DFT results

We ran rev-vdW-DF2 on the band of the bend of CH bonded to two C and Hf (mixed with the C-C stretch of CH bonded to two C and Hf; the highest in wavenumber of 6 such; 4 modes per cell) at the reacting site after the step O-H* + HfCp2Me2 → O-Hf(C5H5)2Me* + CH4 on hydroxylated (101) face of α-cristobalite SiO₂ with 4.9 OH nm⁻² present as single silanols (1.6 nm² cell) (remark: not checked against measurements; the product may have lower forms) and found that its IIR per cell (E ⊥ surface) is 2.9 km/mol.